DFT results

Compound; Symmetry; Functional; Result
orthorhombic Cu5Al3; Cmmm; r2SCAN; "mean Bader charge (Cu) -0.95 e; mean Bader charge (Al) 1.58 e"
Sc5Ga2Bi2; Cmce; r2SCAN; "plasma frequency 1.02 eV; rms Fermi velocity 1.61 ×10⁵ m/s; resistivity times mean free path 85.4 ×10⁻¹⁶ Ω m²; lowest plasma frequency 0.63 eV; highest plasma frequency 1.24 eV; resistivity times mean free path along best axis 59.3 ×10⁻¹⁶ Ω m²"